First-principles data

DFT-PBEsol gives WSi5C6 in P3m1 an elastic constant C33 of 519.8 GPa, an elastic constant C44 of 116.1 GPa, a Poisson's ratio (Hill average) of 0.225, a longitudinal speed of sound in a polycrystal of 9.196 km/s, a transverse speed of sound in a polycrystal of 5.481 km/s and an elastic Debye temperature of 818.9 K.
hybrid DFT (HSE06) gives Co5In3 in Im-3m a calculated band gap of 0.0 eV.
PET-MAD-S 1.6 (machine-learned potential) predicts that ordered GaP0.2Sb0.8 in Imm2 (remark: without LO-TO splitting) has a highest zone-center phonon of 336 cm-1.
hybrid DFT (HSE06) gives ZnHfO3 in R-3 a calculated smallest direct gap of 5.762 eV.
DFT-PBEsol gives Zr4CN2 in I4/mmm a volume of 14 Å³/atom.
GFN1-xTB (tight binding) gives In3BP3As in R3m (remark: without LO-TO splitting) a highest zone-center phonon of 644 cm-1.
LAK gives RuPtAl2 in P4/mmm a formation energy of -1.0 eV/atom.
DFT (LDA) gives BaCa2SiO5 in P-42m (remark: doubtful: it includes the strain energy of another functional's geometry) an energy of mixing from Ba3SiO5 and Ca3SiO5 in the P-43m structure of 69.00 meV/atom.